ordered PtAl1.5Ga0.5 (Pn-3m) | MACE-MPA-0 (machine-learned potential) | bulk modulus: 111 GPa
MnW3 (Fm-3m) | SevenNet-0 (machine-learned potential) | bulk modulus: 280 GPa
Ti2ZrCN2 (I4mm) | PET-OMat-S (machine-learned potential) | bulk modulus: 245 GPa
ordered In0.6Ga0.4As (Cm) | GGA-PBE | bulk modulus: 52 GPa